Simulation summary

Mg2Al2Se5 (space group P-3m1), Se on Al's site / r2SCAN+rVV10 with HSE06 band edges (remark: further charges may be stable) / zero phonon line (electron capture at charge 0): 1.42 eV / relaxation energy (electron capture at charge 0): 0.65 eV / mean phonon energy (electron capture at charge 0): 26 meV / lower bound on the Huang Rhys factor (electron capture at charge 0): 25.4 / classical barrier to nonradiative capture (electron capture at charge 0): 0.23 eV / emission peak if radiative (electron capture at charge 0): 0.77 eV
Ba3AlF9 (space group Pnma, #62), Al self-interstitial / r2SCAN with HSE06 band edges (remark: further charges may be stable) / zero phonon line (hole capture at charge 0): 6.30 eV / relaxation energy (hole capture at charge 0): 1.17 eV / emission peak if radiative (hole capture at charge 0): 5.13 eV / emission width at 300 K (hole capture at charge 0): 0.66 eV